Calculated properties

formula & space group & theory & result \\
\hline
tetragonal AlAu$_{4}$In$_{2}$Sr$_{2}$ & I4/mmm & DFT-r2SCAN & n(Au 5d) per atom summed over filled states 9.7; centroid of the occupied Au 5d PDOS (E$_{F}$ = 0) -4.75 eV; n(In 5s) per atom summed over filled states 1.4; centroid of the occupied In 5s PDOS (E$_{F}$ = 0) -5.41 eV; n(In 5p) per atom summed over filled states 2.4; centroid of the occupied In 5p PDOS (E$_{F}$ = 0) -2.94 eV \\
triclinic C$_{26}$H$_{30}$Cu$_{2}$N$_{4}$O$_{10}$ & P-1 & DFT-HSE06 & maximum magnitude of the atomic-sphere moment μ(Cu) 0.76 μB \\
Pd8CuZn2 & C2/m & DFT-r2SCAN & mean Pd Bader volume 15.6 Å3; mean Cu Bader volume 11.5 Å3; mean Zn Bader volume 10.9 Å3 \\
tetragonal Bi$_{5}$Sr$_{8}$Zn & I-4 & r2SCAN+rVV10 & mean Sr Bader volume 22.6 Å3; mean Zn Bader volume 46.1 Å3; mean Bi Bader volume 57.7 Å3 \\
Sc5CoRu4 & P4/mmm & DFT-r2SCAN & n(Sc 3d) per atom summed over filled states 1.8; centroid of the occupied Sc 3d PDOS (E$_{F}$ = 0) -1.75 eV; n(Co 3d) per atom summed over filled states 7.9; centroid of the occupied Co 3d PDOS (E$_{F}$ = 0) -1.46 eV; n(Ru 4d) per atom summed over filled states 7.6; centroid of the occupied Ru 4d PDOS (E$_{F}$ = 0) -1.66 eV \\
monoclinic MgMoO$_{6}$Sr$_{2}$ & C2/m & r2SCAN shifted to the HSE06 gap & n$_{∞}$ 2.16; high-frequency dielectric constant 4.67; real refractive index (589 nm) 2.25; birefringence in the long-wavelength limit 0.007; 589 nm birefringence 0.006; V$_{d}$ 16 \\
monoclinic Ag$_{2}$Au$_{8}$Sn & C2/m & DFT-r2SCAN & density of states at the Fermi level with spin-orbit coupling 0.28 per eV per atom \\
CrSbSe3 & Pnma & r2SCAN+rVV10 & B/G ratio 1.64; speed of sound (longitudinal) 3.60 km s⁻¹; shear sound velocity 2.09 km s⁻¹; average sound velocity 2.32 km s⁻¹; Θ$_{D}$ 241 K; theoretical minimum κ$_{L}$ 0.53 W/m-K \\
orthorhombic Cl$_{5}$Mg$_{2}$Rb & Cmcm & r2SCAN+rVV10 & computed energy gap 5.48 eV \\
C4H12O6P2 & P-1 & r2SCAN+rVV10 & m$_{e}$* at 31° from [1−11] 0.83 m_0; conduction-band effective mass at 21° from the normal to the (001) plane 0.86 m_0; m$_{e}$* at 14° from [110] 2.2 m_0 \\
orthorhombic AlCa$_{4}$Si$_{3}$ & Pmm2 & DFT-r2SCAN & interband imaginary permittivity ε″ at 0.5 eV 5.0; interband imaginary permittivity ε″ at 0.75 eV 5.3; interband imaginary permittivity ε″ at 1 eV 9.1; interband imaginary permittivity ε″ at 1.25 eV 11; interband imaginary permittivity ε″ at 1.5 eV 12; interband imaginary permittivity ε″ at 2 eV 11 \\
orthorhombic Al$_{3}$Ge$_{4}$Pr$_{2}$ & Cmce & DFT-r2SCAN & mean Pr Bader volume 20.7 Å3; mean Al Bader volume 10.5 Å3; mean Ge Bader volume 27.7 Å3 \\